Simulation summary

crystal  symmetry  theory  birefringence  refractive index n
KBC4N4  I41/a  r2SCAN, of the electrons alone, at long wavelengths  0.000  1.509
LiNa2I3  Cmc21, No. 36  r2SCAN, of the electrons alone, at long wavelengths  0.064  1.684
CuYBaSe3  Cmcm, No. 63  r2SCAN, of the electrons alone, at long wavelengths  0.163  2.600
PbFCl-type yttrium oxychloride  -  HSE06, of the electrons alone, at long wavelengths  0.062  1.960
NbHgO3  P-31m, No. 162  r2SCAN, of the electrons alone  0.192  2.231
BaSbO3  R-3, No. 148  r2SCAN, of the electrons alone, at long wavelengths  0.019  2.447
Zr2Se3S3  Pm, No. 6  r2SCAN, of the electrons alone, at long wavelengths  0.740  2.813
LuCsO2  P63/mmc, No. 194  HSE06, of the electrons alone, at long wavelengths  0.037  1.927